transition-state theory on rev-vdW-DF2//r2SCAN+rVV10 run on dimer-reconstructed Si(100)-(2×1) surface with each dimer atom capped by one Br, etch step (*Si)2SiBr2 → the surface without it + SiBr2(g) (SiBr2 leaving; once the site has reacted with 1 HBr), 1.18 nm² cell (remark: r2SCAN+rVV10 missed its lab check on barriers; includes the strain of a crowded layer; the products lie above the transition state) finished: base-10 logarithm of the rate constant over the barrier, in s⁻¹, at 25 °C = -11.0, base-10 logarithm of the rate constant over the barrier, in s⁻¹, at 250 °C = -0.2, base-10 logarithm of the rate constant over the barrier, in s⁻¹, at 600 °C = 5.6
transition-state theory on r2SCAN+rVV10 run on otherwise hydrogen-covered Si0.5Ge0.5(001)-(2×1) surface, epitaxially strained to the Si lattice parameter (−2.0%), reaction SiH2Cl2(g) → SiH2Cl* + Cl* (dissociative adsorption; SiH2Cl goes to the Ge atom and Cl to the Si atom) at the two atoms of one dimer (bare Si and bare Ge), 2.36 nm² cell (remark: this method missed its lab check on barriers; a barrierless path may exist; one random arrangement of the alloy) finished: lg(k/s⁻¹), adsorbed state → TS, at 800 °C = 11.0, lg(k/s⁻¹), adsorbed state → TS, at 1000 °C = 11.1
transition-state theory on rev-vdW-DF2//r2SCAN+rVV10 run on α-cristobalite SiO2(101) terminated by 4.9 non-geminal single silanol groups per nm², reaction O-MoCl4* + H2O → O-MoCl3(OH)* + HCl (co-reactant's ligand exchange; following O-H* + MoCl5 → O-MoCl4* + HCl; the grafted Mo is bonded to one O of the surface), 1.63 nm² cell (remark: r2SCAN+rVV10 missed its lab check on barriers; a lower path may exist; the products lie above the transition state) finished: lg(k/s⁻¹), adsorbed state → TS, at 400 °C = 6.4